First-principles data

[r2SCAN+rVV10//rev-vdW-DF2] splitting of surface-bound SiH2Cl2 into surface-bound SiHCl2 and one hydrogen adatom on the silicon/titanium-terminated (131) face of C54 TiSi2 (a-axis shortest, c-axis longest) (remark: not checked against measurements): energy of reaction with all species adsorbed separately = -0.48 eV
[rev-vdW-DF2//r2SCAN+rVV10] clean Co(0001), reaction MoO2Cl2 → MoO2Cl* + Cl* at a full inhibitor layer of acetic acid (bound by AcOH → C2H3O2* + ½ H2; 6.8 per nm²), 1.47 nm² periodic slab model (remark: not checked against measurements): E(adsorbed products) − E(separated reactants) = 0.03 eV
[HSE06-D3(BJ)//r2SCAN+rVV10 with a ωB97M-V cluster correction] 2×1-reconstructed Si(001) with rebonded SB steps, otherwise Cl-terminated, reaction Cl* + H* → HCl(g) (recombinative desorption) at two neighbouring rebonded atoms at a step's foot (Si-Cl and Ge-H), 4.73 nm² simulation cell (remark: not checked against measurements): reaction energy, final state = products on the surface before desorption = 2.38 eV
[optB88-vdW//rev-vdW-DF2] loss of one H atom from adsorbed Hf(NH2) to the Hf/N-terminated HfN(100) surface, leaving Hf(NH)* and H* (remark: this method puts whole depositions too far uphill; the program warned about an electronic state): energy of reaction with all species adsorbed separately = -0.61 eV
[r2SCAN+rVV10//rev-vdW-DF2] Al-terminated RuAl(100): AlH2(N(CH3)3)* -> AlH(N(CH3)3)* + H* (remark: this method puts whole depositions too far uphill): energy of reaction with all species adsorbed separately = 0.97 eV
[r2SCAN+rVV10] Si32C16O48H32 model of organosilicate glass (SiCOH) in which one bridge in four is CH2, reaction Si-O + HBr → Si-Br + H-O of one molecule with one Si-O bond, one bond selected for low E_TS, r = 1.63 Å, θ(Si–O–Si) = 130°, nearest neighbors of attacked Si: 3 O and 1 C, of leaving O: 2 Si (remark: this method missed its lab check on reaction energies; the glass is a bond-switching model; the attacked bond doesn't fully break): Δ_rE relative to the infinitely separated molecule and glass, negative if exoergic = 0.55 eV
[optB88-vdW//rev-vdW-DF2] the reaction SiCl3* → SiCl2* + Cl* on Si-terminated Mo5Si3(110) (remark: not checked against measurements): energy of reaction with all species adsorbed separately = -0.83 eV
[RPBE//rev-vdW-DF2] MoO2Cl2(a) → MoO2Cl(a) + Cl(a) on the Si-terminated (110) face of Mo3Si (remark: this method puts whole depositions too far uphill): energy of reaction with all species adsorbed separately = -0.59 eV
[RPBE//rev-vdW-DF2] reaction N2* → 2 N* on Si-terminated HfSi(210) (axes b < c < a) (remark: not checked against measurements): energy of reaction with all species adsorbed separately = -1.38 eV
[r2SCAN on r2SCAN+rVV10 geometries] a-SiCN:H with 21 at.% H (modeled as Si46N32C26H28), reaction Si-H + H2O → Si-OH + H2 of one molecule with one Si-H bond, averaged over 3 representative bonds (remark: the same calculation in r2SCAN+rVV10 missed its lab check on reaction energies; the glass is a bond-switching model; this glass's gap and easiest reactions may be those of defects; many such bonds gave no path): energy of reaction (referenced to the free gas and pristine glass, with the byproduct desorbed to the gas phase, negative when favorable) = -0.77 eV
[HSE06-D3(BJ)//r2SCAN+rVV10 with a CCSD(T) cluster correction] (2×1)-reconstructed Si(100) carrying one H on every dimer atom, etch step (*Ge)2(*SiH)SiH + H(g) → (*Ge)(*SiH)SiH2 + *Ge• (H• breaking the Si-Ge back bond, from the Si side; Ge in place of two of the site's Si neighbours), in-plane supercell area: 1.18 nm2 (remark: not checked against measurements): energy change from the separated reactants to the product = -1.07 eV
[rev-vdW-DF2//r2SCAN+rVV10] OH-terminated amorphous SiO2 (4.1 OH nm⁻²), reaction O-H* + MoO2Cl2 → O-MoO2Cl* + HCl at a full inhibitor layer of bis(dimethylamino)dimethylsilane (bound by SiMe2(NMe2)2 + H* → SiC4H12N* + C2H7N; 2.1 per nm²), less one molecule per cell,, 1.45 nm² periodic slab model (remark: not checked against measurements; one patch of a glass that a learned potential made; the reference layer relaxed to a lower form; the slab has a lower form): E(adsorbed products) − E(separated reactants) = 0.10 eV, net reaction energy with reactants and products at infinite separation = 0.38 eV
[RPBE//rev-vdW-DF2] loss of one I atom from adsorbed SiH3I to the Si/Ti-terminated Ti5Si3(0001) surface, leaving SiH3* and I* (remark: not checked against measurements; its magnetic state may differ from rev-vdW-DF2's; the program warned about an electronic state; an adsorbate has partly split): energy of reaction with all species adsorbed separately = -1.36 eV
[rev-vdW-DF2] the reaction Ru(chd)(CO)3* + O* → Ru(CO)3* + cyclo[CH(O)CH2CH2CHCHCH]* on Ru(0001), chd: 1,3-cyclohexadiene (remark: this method puts whole depositions too far uphill): energy of reaction with all species adsorbed separately = 0.28 eV
[r2SCAN+rVV10] hydrogenated amorphous silicon carbide (SiC:H) with 42% H (modelled as Si40C44H60), reaction Si-CH3 + HF → Si-F + CH4 of one molecule with one Si-CH3 bond, at one 1.85 Å bond picked for a low transition state, with the attacked Si bonded to 4 C, and the leaving C to 3 H and 1 Si at angles of 105°, 111° and 116° to the bond (remark: this method missed its lab check on reaction energies; the glass is a bond-switching model): energy of reaction (referenced to the free gas and pristine glass, with the byproduct desorbed to the gas phase, negative when favorable) = -1.83 eV
[PBE0-D3(BJ) on r2SCAN+rVV10 geometries] Si28B6P4O75 glass (a borophosphosilicate with Si, B and P in the atomic proportions 14:3:2), reaction B-O + HF → B-F + H-O of one molecule with one B-O bond, averaged over 3 representative bonds (remark: the same calculation in r2SCAN+rVV10 missed its lab check on reaction energies; the glass is a bond-switching model; at some sites the attacked bond doesn't fully break): Δ_rE relative to the infinitely separated molecule and glass, negative if exoergic = -0.21 eV
[optB88-vdW//rev-vdW-DF2] loss of one H atom from adsorbed CH2 to the Al/Rh-terminated RhAl(110) surface, leaving CH* and H* (remark: not checked against measurements): energy of reaction with all species adsorbed separately = -0.03 eV
[rev-vdW-DF2] *TaNBr4 + *H → *TaNBr3 + *HBr step over N-terminated ε-phase TaN(10-11) (remark: this method puts whole depositions too far uphill): energy of reaction with all species adsorbed separately = 1.38 eV
[PBE0-D3(BJ) on r2SCAN+rVV10 geometries] amorphous Hf2Si2O5N2 network, reaction Hf-N + H2O → Hf-OH + H-N of one molecule with one Hf-N bond, at one 2.08 Å bond picked for a low transition state and for a low product, with the attacked Hf bonded to 3 N and 2 O, and the leaving N to 1 Si and 2 Hf at angles of 97° and 117° to the bond (remark: the same calculation in r2SCAN+rVV10 missed its lab check on reaction energies; a learned potential made the glass; other bonds change too; the search is unsure in glasses with a metal; the attacked bond doesn't fully break): Δ_rE relative to the infinitely separated molecule and glass, negative if exoergic = -1.62 eV
[HSE06-D3(BJ)//r2SCAN+rVV10] amorphous TiO2 with 4.1 OH per nm², reaction Ru(tmm)(CO)3 → Ru(tmm)(CO)2* + CO (Ru(tmm)(CO)3 = tricarbonyl(trimethylenemethane)ruthenium) at a full inhibitor layer of acetic acid (bound by AcOH + OH* → C2H3O2* + H2O; 4.1 per nm²), 1.46 nm² cell (remark: not checked against measurements; one patch of a glass that a learned potential made): E(adsorbed products) − E(separated reactants) = 0.64 eV, net reaction energy with reactants and products at infinite separation = 0.81 eV
[r2SCAN+rVV10//rev-vdW-DF2] the reaction cyclo[CH(SiH)CHCHCHCH]* → cyclo[CH(Si)CHCHCHCH]* + H* on Si-terminated CoSi2(111) (remark: not checked against measurements): energy of reaction with all species adsorbed separately = -0.39 eV
[optB88-vdW//rev-vdW-DF2] dissociation of adsorbed cyclo[CCH(O)CHCHCHCH] into cyclo[CCH(O)CCHCHCH]* and H* on Mo(111) (remark: not checked against measurements): energy of reaction with all species adsorbed separately = -0.15 eV
[PBE0-D3(BJ) on r2SCAN+rVV10 geometries] amorphous Y2O3 network, reaction Y-O + H2O → Y-OH + H-O of one molecule with one Y-O bond, at one 2.18 Å bond picked as typical, with the attacked Y bonded to 6 O, and the leaving O to 5 Y at angles of 85°, 103°, 118° and 150° to the bond (remark: the same calculation in r2SCAN+rVV10 missed its lab check on reaction energies; a learned potential made the glass; other bonds change too; the search is unsure in glasses with a metal; the molecule falls apart with no barrier; the attacked bond doesn't fully break): Δ_rE relative to the infinitely separated molecule and glass, negative if exoergic = -1.33 eV
[rev-vdW-DF2//r2SCAN+rVV10] OH-terminated amorphous Al2O3 (7.2 OH nm⁻²), reaction O-[C3H9Si]* + MoO2Cl2 → O-MoOCl2(O[C3H9Si])* at a full inhibitor layer of (dimethylamino)trimethylsilane (bound by SiMe3(NMe2) + H* → SiC3H9* + C2H7N; 2.7 per nm²), less one molecule per cell,, 1.11 nm² periodic slab model (remark: not checked against measurements; one patch of a glass that a learned potential made; the slab has a lower form): E(adsorbed products) − E(separated reactants) = -1.10 eV